Calculated properties

CaY₂Cu₂Au [I4mm], on the lattice of CaY2Pt2Au | MACE-MPA-0 (machine-learned potential) | lowest ω_opt(Γ) (< 0 if imaginary): 33.41 1/cm
Sr3ZnO4 [Cmmm] | hybrid DFT (HSE06) | calculated E_g (direct): 3.462 eV
Ta2V [P4/nmm] | HSEsol | average DOS within approximately ±0.4 eV of the Fermi level: 1.037 states/eV per atom
Li₃Cl₂At [Imm2], +2.4% biaxial strain in the (001) plane | DFT (LDA) | calculated E_g (direct): 3.212 eV
Mg3BN3 [P4/mmm], +1% uniaxial strain along [001] | DFT (PBEsol) | E_strain: 0.720 meV per atom | uniaxial stress σ (positive in tension): 2.460 GPa
La₅LiS₈ [I-4] | DFT (PBEsol) (remark: without LO-TO splitting) | ω_max(Γ): 284 1/cm
YAuIn₅ [P4/mmm] | DFT (r2SCAN) | phonon-limited basal-plane resistivity at 300 K: 19.47 uOhm cm | phonon-limited resistivity along the c axis at 300 K: 29.73 uOhm cm | total EPC strength λ: 0.602 | electron mean free path at 300 K: 7.050 nm
Cd3PbSTe3 [P3m1], on the lattice of Cd3HgSTe3 | DFT (r2SCAN) | average distance from each atom to its closest neighbor: 2.709 Å | mean bond length between the Pb site and its 4 nearest neighbours: 3.057 Å
HfTi₂Fe₆Sn₃ [Immm] | DFT (LDA) | average DOS within approximately ±0.4 eV of the Fermi level: 0.580 states/eV per atom
Ba₂SrO₃ [Immm] | DFT (r2SCAN) | cell volume per atom: 19.9 Å³ per atom
Ni₅PtCo₂ [I4/mmm] | EAM (force field) | VRH shear modulus G: 73.83 GPa | Young's modulus (Voigt–Reuss–Hill average): 196.7 GPa | Γ-point frequency of the computational cell's topmost phonon branch: 308.1 1/cm | mixing enthalpy with respect to Pm-3m Ni₃Co and Pm-3m Pt₃Co: -40.97 meV per atom | Poisson's ratio ν_H in the Hill approximation: 0.332 | polycrystalline longitudinal sound velocity: 5.109 km/s
Lu₂Cl₃I₃ [P-6] | DFT (r2SCAN) | calculated bandgap energy: 2.47 eV
K₂TeO₄ [I4/mmm] | mBEEF | effective mass of electrons: 0.68 m0
Al₂AsSb [R3m] | DFT (r2SCAN) | stiffness matrix element C13: 32.38 GPa | stiffness matrix element C33: 130.8 GPa | stiffness matrix element C44: 33.12 GPa | Poisson's ratio ν_H in the Hill approximation: 0.255 | estimated Vickers hardness (empirical correlation): 5.653 GPa | polycrystalline longitudinal sound velocity: 5.343 km/s
HfTi₄Mn [C2/m] | DFT (r2SCAN) | lowest ω_opt(Γ) (< 0 if imaginary): 113.1 1/cm
Ba₄Sb₃AsO₁₄ [C2/m] | r2SCAN+D3(BJ) (remark: doubtful: it includes the strain energy of another functional's geometry) | ΔH_f: -2.22 eV/atom